First-principles data

MgY2Zn4 [C2/m] | HSE06 | bulk modulus 63 GPa